DFT results

With r²SCAN, we obtain for Cu2MgSiS4 in #31 (for T = 600 K) a 3rd-order/2nd-order force ratio in percent for thermal displacements with classical statistics of 29, a percentage share of four-phonon interactions in the scattering of heat-conducting phonons of 21 and a percentage of κ_lat carried by phonon coherences of 12.